Computed values

compound	system	theory	remark	ΔG at 25 °C from the lower to the upper of the two points defining the ωB97M-V barrier [kJ mol⁻¹]
silicon nitride wet-etch step in which aqueous HF with HCl breaks the Si-N bond of the model cluster Si(OH)3-NHSiH3	3 more waters included explicitly, 1 mol dm⁻³ etchant with its components already associated, proceeds associatively	B3LYP-D4/C-PCM	this method missed its lab check; ωB97M-V's Si-N barriers are far below those from measured etch rates	27.1
the aqueous cleavage of the Zr-O bond of ZrF3-OZr(OH)3 (a cluster model of ZrO2) by H2O2 (keeping its O-O bond)	3 further explicit waters, etchant at 1 mol/L, a path on which the metal first binds the new group	B3LYP-D4/C-PCM	this method missed its lab check; the metal has fewer neighbors than in many solids, so may react far more easily than its film; the metal may hold too few waters; ωB97M-V's barriers on metals are below measured ones; forms with a further bridge, which can be much lower, were left out	47.3
Si–Si cleavage step in silicon wet etching by aqueous HF2⁻ with NH4⁺ (cluster model Si(SiH3)F2-SiH3)	3 more waters included explicitly, 1 mol dm⁻³ etchant with its components already associated, proceeds associatively	B3LYP-D4/C-PCM	this method missed its lab check; rough, as its top isn't a saddle; B3LYP-D4 and ωB97M-V disagree, so the saddle may be misplaced	93.3
SiF3–CH3 + HF2⁻(aq) (Si–C cleavage, low-k SiCOH cluster model)	4 extra explicit H2O, [etchant] = 1 M, associative pathway	B3LYP-D4/C-PCM	this method missed its lab check	133.5
Si-Ge bond breaking by HF2⁻(aq) in SiGe modeled as a SiH2(OH)-Ge(GeH3)3 cluster	3 extra explicit H2O, [etchant] = 1 M, associative pathway	B3LYP-D4/C-PCM	this method missed its lab check; ωB97M-V's barriers for Ge and SiGe are far above those from measured etch rates	57.6
HF-mediated Ge–O bond scission in the GeO2 model cluster Ge(OH)3-OGeH3 in water	3 extra explicit H2O, [etchant] = 1 M, associative pathway	B3LYP-D4/C-PCM	this method missed its lab check	42.8
aqueous cleavage of the Sb-O bond of Sb(OH)2-OSb(OH)2 (a cluster model of the native oxide of a III-V compound of Sb) by HF with H3O⁺	3 more waters included explicitly, 1 mol dm⁻³ etchant with its components already associated, proceeds associatively	B3LYP-D4/C-PCM	this method missed its lab check; rough, as its top isn't a saddle	-5.0
the aqueous cleavage of the Ga-N bond of Ga(OH)2(H2O)-NH2 (a cluster model of GaN) by acid hydrolysis with H3O⁺	3 further explicit waters, etchant at 1 mol/L, hydrolysis	B3LYP-D4/C-PCM	this method missed its lab check; the metal has fewer neighbors than in many solids, so may react far more easily than its film; the metal may hold too few waters; ωB97M-V's barriers on metals are below measured ones	51.3
aqueous oxidation of the Si-Si bond of SiH-Si under the dimer of a nine-atom cage cut from Si(100) and capped with H (a cluster model of silicon) by HO2⁻	stepwise oxidation mechanism, 3 additional explicit waters, etchant concentration 1 mol/L	B3LYP-D4/C-PCM	this method missed its lab check	50.5
H2O2-mediated Ti–O bond scission in the TiO2 model cluster Ti(OH)2F-OTi(OH)3 in water without cleavage of the etchant's O–O bond	explicit solvation by 3 further H2O, 1 mol dm⁻³ etchant, mechanism in which the metal first coordinates the new ligand	B3LYP-D4/C-PCM	this method missed its lab check; the metal has fewer neighbors than in many solids, so may react far more easily than its film; the metal may hold too few waters; ωB97M-V's barriers on metals are below measured ones; forms with a further bridge, which can be much lower, were left out	40.2
the aqueous cleavage of the Al-O bond of [Al(H2O)5-OH2]³⁺ by water	3 further explicit waters, in pure water, water exchange	B3LYP-D4/C-PCM	this method missed its lab check; continuum solvation is poor at so high a charge; ωB97M-V's barriers on metals are below measured ones	47.1
aqueous cleavage of the Si-C bond of Si(OH)3-CH2SiH3 (a cluster model of SiC or SiCO) by two HF	3 more waters included explicitly, 1 mol dm⁻³ etchant with its components already associated, proceeds associatively	B3LYP-D4/C-PCM	this method missed its lab check	188.4